First-principles data

A Si atom (bonded to 4 O at 1.57 to 1.88 Å; 1.7 Å from the defect's centre; 3.8 Å into the amorphous SiO2 from the interface) at an O vacancy (charge +2; 4.6 Å into the amorphous SiO2 from the interface) in a stack of m-HfO2(001) on a-SiO2 was studied in HSE06 ΔSCF (remark: atoms' shifts narrowly missed their lab check; one small model of the interface; the frozen core made Si's shifts 12% too large in test molecules; not converged with the cell's size), where its core-level Si 2p binding-energy shift (relative to the mean line inside the amorphous SiO2 without the defect) equals 2.27 eV.
Within r2SCAN ΔSCF on HSE06 geometries, a Si atom (bonded to 1 H at 1.52 Å and 4 O at 1.70 to 1.72 Å; bonded to the added H; 5.4 Å into the amorphous SiO2 from the interface) at interstitial H (charge -1; 5.1 Å into the amorphous SiO2 from the interface) in a stack of SiO2/Si(001) under 1.5% biaxial compressive strain (remark: atoms' shifts narrowly missed their lab check; one small model of the interface; the frozen core made Si's shifts 12% too large in test molecules; includes this model's interface dipole) is found to have a core-level Si 2p binding-energy shift (relative to the mean line inside the Si without the defect) of 2.25 eV.
A defect pair of substitutional Al on the Si site and substitutional O on the C site in 4H-CSi (4H polytype, charge -1, on the Si site with 4 C at 1.88 to 1.89 Å and the C site with 4 Si at 1.88 to 1.90 Å, atom: Si with 1 O at 1.75 Å and 3 C at 1.86 to 1.89 Å, 1.8 Å from the defect) was studied in HSE06 ΔSCF on r2SCAN geometries (remark: such values missed their lab check; the frozen core may make Si's shifts 10 to 20% too large), where its core-level Si 2p binding-energy shift (relative to the same site in the perfect crystal) equals 0.45 eV and its core-level Si 2p binding-energy shift (relative to the mean over Si's sites in the perfect crystal) equals 0.43 eV.
A Si atom (bonded to 1 F at 1.58 Å, 2 O at 1.64 to 1.66 Å and 1 N at 1.76 Å; bonded to the added F; 2.5 Å into the amorphous Si4O5N2 from the interface) at an O vacancy with added 2 F (charge 0; 1.5 Å into the amorphous Si4O5N2 from the interface) in a stack of Si4O5N2 on Si(001) was studied in PBEsol ΔSCF on HSE06 geometries (remark: atoms' shifts narrowly missed their lab check; one small model of the interface; the frozen core made Si's shifts 12% too large in test molecules; includes this model's interface dipole), where its core-level Si 2p binding-energy shift (relative to the mean line inside the Si without the defect) equals 3.99 eV, its initial-state part of the Si 2p shift (relative to the mean line inside the Si without the defect) equals 2.06 eV and its final-state (screening) part of the Si 2p shift (relative to the mean line inside the Si without the defect) equals 1.93 eV.
A Si atom (bonded to 3 Si at 2.35 to 2.49 Å; 2.1 Å from the defect's centre; 7.5 Å into the Si0.75Ge0.25 from the other interface) at a Si vacancy (charge 0; 7.6 Å into the Si0.75Ge0.25 from the interface) in a stack of heteroepitaxial Si0.75Ge0.25 on Si(001) constrained to the substrate's in-plane lattice constant was studied in HSE06 ΔSCF (remark: atoms' shifts narrowly missed their lab check; one small model of the interface; the frozen core made Si's shifts 12% too large in test molecules), where its core-level Si 2p binding-energy shift (relative to the same atom without the defect) equals -0.01 eV.
Within HSE06 ΔSCF on r2SCAN geometries, a defect pair of substitutional F on the O site and substitutional Si on the Y site in cubic O3Y2 in Ia-3, No. 206 (charge -2, on the Y site with 6 O at 2.25 to 2.33 Å, atom: Si with 2 O at 1.77 to 1.79 Å, part of the defect) (remark: such values missed their lab check; the frozen core may make Si's shifts 10 to 20% too large) is found to have a core-level Si 2p binding-energy shift (relative to Si on Y's site at charge +1) of -3.99 eV.
A Si atom (bonded to 3 C at 1.86 to 1.97 Å; 1.8 Å from the defect's centre; 7.1 Å into the 4H-SiC from the interface) at a C vacancy (charge 0; 6.9 Å into the 4H-SiC from the interface) in a stack of SiO2/4H-SiC(11-20) interface was studied in PBEsol ΔSCF on HSE06 geometries (remark: atoms' shifts narrowly missed their lab check; one small model of the interface; the frozen core made Si's shifts 12% too large in test molecules), where its core-level Si 2p binding-energy shift (relative to the mean line inside the 4H-SiC without the defect) equals -0.40 eV, its initial-state part of the Si 2p shift (relative to the mean line inside the 4H-SiC without the defect) equals 0.11 eV and its final-state (screening) part of the Si 2p shift (relative to the mean line inside the 4H-SiC without the defect) equals -0.51 eV.
Within r2SCAN ΔSCF, a defect pair of substitutional La on the Zr site and an O-site vacancy in zircon (O4SiZr) (charge +1, atom: Si with 4 O at 1.60 to 1.75 Å, 2.5 Å from the defect) (remark: such values missed their lab check; the frozen core may make Si's shifts 10 to 20% too large) is found to have a core-level Si 2p binding-energy shift (relative to the perfect crystal) of 0.71 eV, an initial-state part of the Si 2p shift (relative to the perfect crystal) of 0.71 eV and a final-state (screening) part of the Si 2p shift (relative to the perfect crystal) of 0.00 eV.
Within r2SCAN ΔSCF on HSE06 geometries, a Si atom (bonded to 4 Si at 2.35 to 2.36 Å; 5.8 Å from the defect's centre; 7.2 Å into the Si from the interface) at interstitial H (charge -1; 7.4 Å into the Si from the interface) in a stack of (001)Si/Al2O3 structure (remark: atoms' shifts narrowly missed their lab check; one small model of the interface; the frozen core made Si's shifts 12% too large in test molecules) is found to have a core-level Si 2p binding-energy shift (relative to the same atom without the defect) of -0.27 eV.
A Si atom (bonded to 2 Si at 2.33 Å and 2 Ge at 2.38 to 2.39 Å; 2.7 Å from the defect's centre; 7.8 Å into the Si0.5Ge0.5 from the interface) at interstitial H (charge -1; 7.5 Å into the Si0.5Ge0.5 from the interface) in a stack of heteroepitaxial Si0.5Ge0.5 on Si(001) constrained to the substrate's in-plane lattice constant was studied in PBEsol ΔSCF on HSE06 geometries (remark: atoms' shifts narrowly missed their lab check; one small model of the interface; the frozen core made Si's shifts 12% too large in test molecules), where its core-level Si 2p binding-energy shift (relative to the mean line inside the Si0.5Ge0.5 without the defect) equals -0.35 eV, its initial-state part of the Si 2p shift (relative to the mean line inside the Si0.5Ge0.5 without the defect) equals -0.32 eV and its final-state (screening) part of the Si 2p shift (relative to the mean line inside the Si0.5Ge0.5 without the defect) equals -0.03 eV.
Within r2SCAN ΔSCF on HSE06 geometries, a Si atom (bonded to 4 O at 1.59 to 1.65 Å; 1.7 Å from the defect's centre; 0.3 Å into the amorphous SiO2 from the interface) at an O vacancy (charge +2; 1.9 Å into the amorphous SiO2 from the interface) in a stack of orthorhombic Hf0.5Zr0.5O2(100) slab supported on non-crystalline SiO2 (remark: atoms' shifts narrowly missed their lab check; one small model of the interface; the alloy is an ordered stand-in; includes a wider rearrangement of the stack; atoms move off their sites; the defect has rebonded away from its first site; the frozen core made Si's shifts 12% too large in test molecules) is found to have a core-level Si 2p binding-energy shift (relative to the same atom without the defect) of -0.35 eV.
Within HSE06 ΔSCF, a Si atom (bonded to 4 O at 1.60 to 1.64 Å; 3.4 Å from the defect's centre; 1.2 Å into the amorphous SiO2 from the interface) at an O vacancy (charge 0; 2.9 Å into the amorphous SiO2 from the interface) in a stack of amorphous SiO2 on an amorphous InGaZnO4 substrate (structural model 2) (remark: atoms' shifts narrowly missed their lab check; one small model of the interface; includes a wider rearrangement of the stack; atoms move off their sites; the carrier is trapped on other atoms nearby; the frozen core made Si's shifts 12% too large in test molecules) is found to have a core-level Si 2p binding-energy shift (relative to the mean line inside the amorphous SiO2 without the defect) of -0.45 eV.
Within r2SCAN ΔSCF on HSE06 geometries, a Si atom (bonded to 3 O at 1.63 to 1.65 Å and 1 Si at 2.36 Å; 1.5 Å from the defect's centre; 4.3 Å into the amorphous SiO2 from the interface at the N face (000-1) of GaN) at an O vacancy (charge 0; 4.1 Å into the amorphous SiO2 from the interface at the N face (000-1) of GaN) in a stack of SiO2/GaN structure with polar interfaces (remark: atoms' shifts narrowly missed their lab check; one small model of the interface; the frozen core made Si's shifts 12% too large in test molecules) is found to have a core-level Si 2p binding-energy shift (relative to the same atom without the defect) of -0.77 eV.
A Si atom (bonded to 4 O at 1.61 to 1.64 Å; 4.3 Å from the defect's centre; 2.5 Å into the amorphous SiO2 from the Si/SiO2 interface at the channel's lower face) at interstitial H (charge -1; 1.8 Å into the amorphous SiO2 from the SiO2/Hf0.5Zr0.5O2 interface nearest the channel's lower face) in a stack of Hf0.5Zr0.5O2/SiO2 on Si(001) was studied in PBEsol ΔSCF on HSE06 geometries (remark: atoms' shifts narrowly missed their lab check; one small model of the interface; the frozen core made Si's shifts 12% too large in test molecules), where its core-level Si 2p binding-energy shift (relative to the same atom without the defect) equals -0.37 eV, its initial-state part of the Si 2p shift (relative to the same atom without the defect) equals -0.41 eV and its final-state (screening) part of the Si 2p shift (relative to the same atom without the defect) equals 0.04 eV.
A Si atom (bonded to 1 F at 1.57 Å, 1 O at 1.66 Å and 2 N at 1.69 to 1.74 Å; bonded to the added F; 3.4 Å into the amorphous Si2N2O from the interface) at a Si dangling bond (backed by two N and one O) with added F (charge 0; 3.2 Å into the amorphous Si2N2O from the interface) in a stack of (001)Si/Si2N2O structure was studied in PBEsol ΔSCF on HSE06 geometries (remark: atoms' shifts narrowly missed their lab check; one small model of the interface; the frozen core made Si's shifts 12% too large in test molecules), where its core-level Si 2p binding-energy shift (relative to the same atom without the defect) equals 1.06 eV, its initial-state part of the Si 2p shift (relative to the same atom without the defect) equals 0.88 eV and its final-state (screening) part of the Si 2p shift (relative to the same atom without the defect) equals 0.18 eV.
A Si atom (bonded to 3 Si at 2.34 to 2.44 Å; 2.1 Å from the defect's centre; 4.9 Å into the Si0.75Ge0.25 from the interface) at a Ge vacancy (charge -2; 6.3 Å into the Si0.75Ge0.25 from the interface) in a stack of SiO2/Si0.75Ge0.25(001) strained to Si was studied in HSE06 ΔSCF (remark: atoms' shifts narrowly missed their lab check; one small model of the interface; the alloy is an ordered stand-in; the frozen core made Si's shifts 12% too large in test molecules; not converged with the cell's size), where its core-level Si 2p binding-energy shift (relative to the same atom without the defect) equals -1.19 eV.